AlI3 on the Al-terminated (110) surface of γ-TiAl bearing 6.6 I atoms per nm², surface cell area 1.37 nm²; rev-vdW-DF2 (remark: the surface itself rearranges; the layer rearranges into a higher form than its reference, and a lower one may exist; an adsorbed state may be short-lived; may include a further rebuilding of the surface); shortest bond from adsorbate Al to surface Al: 2.67 Å; shortest bond from adsorbate Al to surface Ti: 2.78 Å; shortest bond from adsorbate I to surface Al: 2.71 Å; longest Al-I bond length within the adsorbate: 2.71 Å